crystal & symmetry & case & method & result & expt. \\
\hline
Sr4Bi2Se & I-42d & - & DFT-r2SCAN & V/N 35 Å³ per atom & - \\
BaSrAg$_{4}$Si$_{2}$S$_{8}$ & #16 & - & r2SCAN+rVV10 & V/N 22 Å³ per atom & - \\
Sr7ZnMn16F48 & P31m & - & DFT-r2SCAN & heat of formation -3.2 eV per atom & - \\
TlGaTe$_{2}$ & #15 & - & a search for surface states (r2SCAN) & theoretical part of the energy gap E$_{g}$ taken up by surface states 0.00 eV; theoretical intrusion of filled surface bands into the bulk gap 0.00 eV; theoretical band gap narrowing due to unoccupied surface states 0.00 eV & - \\
Li$_{2}$SnBr$_{6}$ & #136 & - & DFT-r2SCAN & decomposition energy (negative if stable) 55 meV/atom & - \\
dimorphite (As$_{4}$S$_{3}$) & #62 & - & r2SCAN+rVV10 & bulk elastic modulus 12 GPa & bulk modulus 17 GPa (dimorphite, static compression) \\
Ba$_{2}$Ca$_{3}$O(O$_{2}$)$_{4}$ & #5 & - & DFT-r2SCAN & net magnetization 0.0 Bohr magnetons per atom & - \\
Sr$_{3}$Ag$_{2}$As$_{3}$ & #63 & neutral Sr-site vacancy & DFT-r2SCAN & net moment change per monovacancy (ΔM$_{vac}$) 0.00 μB & - \\